Computed values

An O atom (in C4H13N2OTi; bonded to H and Ti; accepting an H bond from O) of the adsorbed product of the step O-Ti(NMe2)3* + H2O → O-Ti(NMe2)2(OH)* + HNMe2 (earlier: Ti(NMe2)4 binds at O-H and loses NMe2 as HNMe2) on (0001) face of hexagonal-phase La2O3 after hydroxylation, with OH at an areal density of 10.0 nm⁻² (coverage 0.83 per nm²) was studied in r²SCAN on r²SCAN+rVV10 geometries (remark: one of several forms of this termination; the surface is metastable, as it has a lower form; the product may have lower forms; a little less sure, as it converged slowly), where its Bader charge of O (with the core hole, counting its charge) equals -0.79 e and its adsorbate's gain of Bader electrons with the core hole (which overstates the charge transfer) equals 0.18.
An O atom (bonded to 2 Si of the surface; O-surface Si 1.65 to 1.67 Å) of reacted RuO4 (split into ORu (on Si) and 3 × O (on Si)) on Si(100)-(2×1) with every dimer capped by one NH2 and one H, the NH2 groups aligned on one side of the row (coverage 0.85 per nm²) was studied in r²SCAN on r²SCAN+rVV10 geometries (remark: other products may be lower), where its Bader charge of O (ground state) equals -1.64 e, its Bader charge of O (with the core hole, counting its charge) equals -0.98 e and its adsorbate's gain of Bader electrons with the core hole (which overstates the charge transfer) equals 0.39.
An O atom (bonded to C and Ti, and to Ta of the surface; one of 4 alike) of intact adsorbed Ti(OiPr)4 on bare cubic TaN(100), distorted (coverage 0.65 per nm²) was studied in r²SCAN on r²SCAN+rVV10 geometries (remark: the thin slab distorts; the surface is metastable, as it has a lower form; the hole is probably overscreened in this small cell), where its Bader charge of O (with the core hole, counting its charge) equals -0.75 e and its adsorbate's gain of Bader electrons with the core hole (which overstates the charge transfer) equals 0.56.
A Cu interstitial paired with Si-site Al in alpha-quartz silicon dioxide (charge 0) was studied in r²SCAN, where its Bader charge of O (one atom 1.3 Å from the defect's centre) equals -1.58 e, its Bader charge of O (one atom 1.4 Å from the defect's centre) equals -1.59 e, its Bader charge of O (one atom 2.5 Å from the defect's centre) equals -1.63 e, its Bader charge of Si (one atom 2.7 Å from the defect's centre) equals 3.25 e, its Bader charge of Si (one atom 2.8 Å from the defect's centre) equals 3.25 e and its Bader charge of O (one atom 2.8 Å from the defect's centre) equals -1.63 e.
Within r²SCAN, Zr-site Li in m-zirconium oxide (charge -1, atom: O with 1 O at 1.49 Å, 1 Li at 2.08 Å and 1 Zr at 2.17 Å, 2.1 Å from the defect) is found to have a Bader charge of O (ground state) of -0.71 e and a change in the Bader charge of O (from the perfect crystal) of 0.59 e.
Within r²SCAN on r²SCAN+rVV10 geometries, an O atom (in C2H7O3Ti; bonded to C and Ti) of the adsorbed product of the step O-Ti(OMe)3* + H2O → O-Ti(OH)(OMe)2* + MeOH (earlier: Ti(OMe)4 monomer binds at O-H and loses OMe as MeOH) on hydroxylated anatase TiO2(001), with 4.7 terminal OH per nm² (coverage 0.78 per nm²) (remark: the real surface's full reconstruction is left out; the product may have lower forms) is found to have a Bader charge of O (ground state) of -1.12 e, a Bader charge of O (with the core hole, counting its charge) of -0.68 e and an adsorbate's gain of Bader electrons with the core hole (which overstates the charge transfer) of 0.27.
Within r²SCAN on r²SCAN+rVV10 geometries, an O atom (bonded to H and C) of intact adsorbed acetic acid on clean diamond(100) in the symmetric-dimer (2×1) structure (coverage 0.99 per nm²) (remark: a lower magnetic state wasn't used; at best metastable, as a reacted form is lower) is found to have a Bader charge of O (ground state) of -1.20 e, a Bader charge of O (with the core hole, counting its charge) of -0.72 e and an adsorbate's gain of Bader electrons with the core hole (which overstates the charge transfer) of 0.37.
An O atom (bonded to 1 Si at 1.60 Å and 1 Ta at 1.88 Å with an angle of 176°; 3.1 Å from the defect's centre; 1.8 Å into the amorphous SiO2 from the electrode's outer plane) at O on N's site (in the electrode's outer plane) in a stack of amorphous SiO2 between TaN(001) electrodes with 4.0 more O per nm² was studied in r²SCAN (remark: one small model of the interface), where its Bader charge of O (ground state) equals -1.46 e and its gain of electrons on the atom with a core hole (in the bands within about 1 eV of the Fermi level) equals -0.02.
Within r²SCAN, Hf-site W paired with Hf-site Sc in HZO (HfZrO4) in Pc (polar orthorhombic phase, Hf and Zr in alternate (001) planes, charge +1) is found to have a Bader charge of O (one atom 4.0 Å from the defect's centre) of -1.33 e.
An O atom (bonded to 3 Ta of the surface) of reacted CO2 (split into CO (on Ta) and O (on Ta)) on bare Ta(110) (coverage 0.81 per nm²) was studied in r²SCAN on r²SCAN+rVV10 geometries (remark: other products may be lower), where its Bader charge of O (ground state) equals -1.24 e, its Bader charge of O (with the core hole, counting its charge) equals -0.81 e and its adsorbate's gain of Bader electrons with the core hole (which overstates the charge transfer) equals 0.56.
Y on Hf's site next to interstitial H in HfSiO4 in I41/amd (charge 0) was studied in r²SCAN, where its Bader charge of O (one atom 1.3 Å from the defect's centre) equals -1.49 e, its Bader charge of O (one atom 1.9 Å from the defect's centre) equals -1.51 e, its Bader charge of O (one atom 2.0 Å from the defect's centre) equals -1.51 e, its Bader charge of O (one atom 2.4 Å from the defect's centre) equals -1.50 e, its Bader charge of O (one atom 2.7 Å from the defect's centre) equals -1.51 e and its Bader charge of Si (one atom 2.9 Å from the defect's centre) equals 3.18 e.
A surface O atom (bonded to 2 Hf, and to Ti of the adsorbate; 0.1 Å above the adsorbate-free surface's top heavy atom) beside the adsorbed product of the step Ti(OiPr)4 → Ti(OiPr)3* + OiPr* on bare (-111) surface of monoclinic HfO2 (coverage 0.76 per nm²) was studied in r²SCAN on r²SCAN+rVV10 geometries (remark: the product may have lower forms), where its Bader charge of O (ground state) equals -1.21 e and its Bader charge of O (with the core hole, counting its charge) equals -0.77 e.
A surface O atom (bonded to 2 Al, and to B of the adsorbate; 0.3 Å above the adsorbate-free surface's top heavy atom) beside the adsorbed product of the step BCl3 → BCl2* + Cl* on clean (0001)-oriented α-Al2O3 surface (coverage 0.73 per nm²) was studied in r²SCAN on r²SCAN+rVV10 geometries (remark: the product may have lower forms), where its Bader charge of O (ground state) equals -1.63 e and its Bader charge of O (with the core hole, counting its charge) equals -0.96 e.
An O atom (in O2; bonded to O, and to Pt of the surface) of reacted O3 (split into O2 (on Pt) and O (on Pt)) on bare Pt(111) (coverage 0.94 per nm²) was studied in r²SCAN on r²SCAN+rVV10 geometries (remark: other products may be lower), where its Bader charge of O (ground state) equals -0.31 e, its Bader charge of O (with the core hole, counting its charge) equals -0.26 e and its adsorbate's gain of Bader electrons with the core hole (which overstates the charge transfer) equals 0.87.
In-site Ti paired with O-site N in bixbyite indium sesquioxide (charge 0, on the In site with 6 O at 2.13 to 2.23 Å) was studied in r²SCAN, where its Bader charge of O (one atom 2.2 Å from the defect's centre) equals -1.28 e, its Bader charge of O (one atom 2.3 Å from the defect's centre) equals -1.30 e, its Bader charge of O (one atom 2.4 Å from the defect's centre) equals -1.28 e, its Bader charge of O (one atom 2.5 Å from the defect's centre) equals -1.28 e, its Bader charge of In (one atom 2.6 Å from the defect's centre) equals 1.89 e and its Bader charge of In (mean over 2 atoms 2.9 Å from the defect's centre) equals 1.89 e.
Within r²SCAN on r²SCAN+rVV10 geometries, a surface O atom (bonded to 3 Ru, and to In of the adsorbate; 0.1 Å above the adsorbate-free surface's top heavy atom) beside the adsorbed product of the step InMe3 → InMe2* + Me* on Ru(0001) with a quarter monolayer of atomic oxygen adsorbed at hcp hollows in a (2×2) arrangement (coverage 0.99 per nm²) (remark: the product may have lower forms) is found to have a Bader charge of O (ground state) of -1.07 e and a Bader charge of O (with the core hole, counting its charge) of -0.76 e.
Ga-site Mg paired with Ga-site Ge in beta-gallia (charge 0, on the Ga site with 4 O at 1.84 to 1.87 Å and the Ga site with 6 O at 1.94 to 2.07 Å) was studied in r²SCAN, where its Bader charge of O (mean over 2 atoms 3.0 Å from the defect's centre, the lower in value of 2 sorts there) equals -1.35 e, its Bader charge of O (one atom 3.0 Å from the defect's centre, the higher in value of 2 sorts there) equals -1.29 e, its Bader charge of O (one atom 3.1 Å from the defect's centre) equals -1.31 e, its Bader charge of O (one atom 3.7 Å from the defect's centre) equals -1.34 e, its Bader charge of Ga (one atom 4.0 Å from the defect's centre) equals 2.00 e and its Bader charge of Ga (one atom 4.1 Å from the defect's centre) equals 1.91 e.
Within r²SCAN on r²SCAN+rVV10 geometries, an O atom (bonded to S, and to 2 Mo of the surface; one of 2 alike) of intact adsorbed SO2 on bare Mo(110) (coverage 0.89 per nm²) (remark: at best metastable, as a reacted form is lower) is found to have a Bader charge of O (ground state) of -1.15 e, a Bader charge of O (with the core hole, counting its charge) of -0.77 e and an adsorbate's gain of Bader electrons with the core hole (which overstates the charge transfer) of 0.78.
A surface O atom (bonded to 3 Zn, and to Si of the adsorbate; 0.2 Å above the adsorbate-free surface's top heavy atom) beside the adsorbed product of the step SiH2(NEt2)2 → SiH2(NEt2)* + NEt2* on bare wurtzite ZnO(10-10) (coverage 0.75 per nm²) was studied in r²SCAN on r²SCAN+rVV10 geometries (remark: the product may have lower forms), where its Bader charge of O (ground state) equals -1.49 e and its Bader charge of O (with the core hole, counting its charge) equals -0.91 e.
A surface O atom (bonded to 2 Ta, and to Al of the adsorbate; 1.9 Å below the adsorbate-free surface's top heavy atom) beside the adsorbed product of the step O-H* + AlMe2Cl → O-AlMeCl* + CH4 on amorphous Ta2O5 surface at a coverage of 4.7 OH per nm² (coverage 0.79 per nm²) was studied in r²SCAN on r²SCAN+rVV10 geometries (remark: one small patch, and a learned potential made the glass; the surface is metastable, as it has a lower form; the product may have lower forms), where its Bader charge of O (ground state) equals -1.34 e and its Bader charge of O (with the core hole, counting its charge) equals -0.81 e.
Within r²SCAN on r²SCAN+rVV10 geometries, an O atom (bonded to C and Si; one of 2 alike) of intact adsorbed Si(OEt)4 on clean NiSi(010) (Pnma setting, b the shortest axis) (coverage 0.44 per nm²) (remark: the thin slab distorts; the surface is metastable, as it has a lower form) is found to have a Bader charge of O (ground state) of -1.40 e, a Bader charge of O (with the core hole, counting its charge) of -0.81 e, an adsorbate's gain of Bader electrons with the core hole (which overstates the charge transfer) of 0.39 and a range of the initial-state O 1s shifts over the like atoms (highest less lowest) of 0.25 eV.
Within r²SCAN, O on N's site next to Si on B's site in h-BN in P63/mmc (at the measured lattice, charge 0, atom: O with 2 B at 1.44 Å and 1 Si at 1.91 Å, part of the defect) is found to have a Bader charge of O (ground state) of -1.67 e.
An O monovacancy paired with Sc-site Mg in cubic scandium(III) oxide (charge -1, on the Sc site with 6 O at 2.12 Å) was studied in r²SCAN (remark: leaves out electrons in basins with no nucleus), where its Bader charge of O (mean over 2 atoms 2.2 Å from the defect's centre) equals -1.44 e, its Bader charge of O (mean over 2 atoms 2.5 Å from the defect's centre) equals -1.42 e, its Bader charge of Sc (one atom 2.5 Å from the defect's centre, the lower in value of 2 sorts there) equals 1.70 e, its Bader charge of Sc (one atom 2.5 Å from the defect's centre, the higher in value of 2 sorts there) equals 1.82 e, its Bader charge of Sc (one atom 2.8 Å from the defect's centre) equals 1.76 e and its Bader charge of O (mean over 2 atoms 3.2 Å from the defect's centre) equals -1.40 e.
Within r²SCAN, an added O atom (bonded to 4 Ru at 1.91 to 1.93 Å; 3.5 Å into the electrode from the electrode's outer plane) at interstitial O (3.5 Å into the electrode from the electrode's outer plane) in a stack of metal-insulator-metal stack (amorphous SiO2, Ru(0001) electrodes, O excess of 1.1 atoms/nm²) (remark: one small model of the interface) is found to have a Bader charge of O (ground state) of -0.98 e.